Calculated properties

At the PBEsol level, O diffusion along the (10-12)[1-210] symmetric tilt grain boundary in hcp Ti (remark: the same calculation in r2SCAN missed its lab check) shows a substitutional O energy relative to the most stable O site there of 1.98 eV.

According to PBEsol, the band of the antisymmetric C-H stretch of CH3 bonded to Si (6 modes per cell) at the reacting site after the step O-H* + SiMe3(NMe2) → O-SiMe3* + HNMe2 on hydroxylated m-ZrO2(001) with 7.5 bridging OH/nm² (lateral cell size 1.1 nm²) (remark: such values missed their lab check in r2SCAN+rVV10; the product may have lower forms) has an intensity-weighted mean harmonic frequency of 3032 1/cm.

According to rev-vdW-DF2//r²SCAN+rVV10, the reaction HCl(g) → HCl(surface, split or whole) on hexagonal La2O3(0001) + 1.7 HCl/nm² (adsorbed on the bare surface) (lateral cell area of 1.20 nm²) (remark: not checked against measurements) has a coverage-averaged reaction energy, 0 → this coverage of -1.82 eV and an average reaction energy from 0.8 per nm² to this coverage of -1.93 eV.

At the B3LYP-D4/C-PCM level, the transition state in the aqueous oxidation of the Ge-H bond of GeH2(SiH3)-H (a cluster model of SiGe) by H2O2 with HCl (3 further explicit waters, etchant at 1 mol/L, its parts already together, one-step oxidation; at this point: Ge-O forms, H-O forms, Ge-H breaks and O-O breaks) shows an internuclear distance of the scissile Ge–H bond to the leaving group of 1.624 Å, a magnitude of the imaginary vibrational frequency of 804 1/cm, a Ge-O distance (forming bond) of 3.027 Å and a ∠(incoming group···central atom–leaving group) of 8 deg.